Computed values

* monoclinic Pt3Si, Ni on the Pt site (site 1 of 3), 1 in 24: DFT-PBEsol substitution energy 0.1 eV
* beta-tellurium(VI) oxide, P on the O site, 1 in 24: TASK net spin moment of the cell 0.996 μB, largest spin moment on one atom 0.131 μB
* RaAg2SnSe4 [I222], (100) surface, 10.5 Å film: DFT-r2SCAN (remark: doubtful: the cells may differ in a second way, such as a distortion that only some of them made, so their differences needn't come from the stated change) surface energy 0.4 J/m2
* Ti6PtSn [Pm-3], Zn on the Pt site, 1 in 4: DFT-PBEsol density of states within about 0.4 eV of the Fermi level 1.124 states/eV per atom
* AgCuS6 [C2/m], isolated sheet, 1 layer: r2SCAN+D3(BJ) work function 5.2 eV
* Sr3Cd2P4 [C2/m], (010) slab, 8.6 Å film: DFT-HSE06 theoretical smallest direct gap 0.782 eV
* Ca2CoCu2O5 [Cmmm]: DFT-PBEsol theoretical band gap 0.0 eV
* CoPt2Ni [R-3m], (11-20) slab, 5.3 Å film: DFT-HSE06 work function 4.6 eV